Simulation summary

With the RPA on the volume (on r²SCAN's orbitals), we obtain for Ca4HfSi4O14·5H2O in P1 a volume in the random-phase approximation of 10.37 A^3/atom. Calculations on CsRb<sub>2</sub>TlAt<sub>4</sub> in P4/mmm, #123 with the RPA on the volume (on r²SCAN's orbitals) yield a volume in the random-phase approximation of 43.33 A^3/atom.